Computed values

| formula | system | method | remark | stable defect charge from VBM to CBM of amorphous InGaZn4O7 [e] |
|---|---|---|---|---|
| interstitial H near the interface of amorphous Al2O3 on amorphous InGaZn4O7 | 1.5 Å into the amorphous Al2O3 from interface 2, bonded to 1 O at charge +1, bonded to 2 Al at charge -1 | TASK | one site in one model; shallow levels aren't counted; its depth differs with its charge | 1 |
| interstitial-type H defect near the boundary of non-crystalline HfO2 on non-crystalline InGaZn4O7 | depth of 4.7 Å in amorphous HfO2 from interface 1, 1 O neighbor(s) in charge state +1, 3 Hf neighbor(s) in charge state -1 | HISS | one site in one model; shallow levels aren't counted | 1 |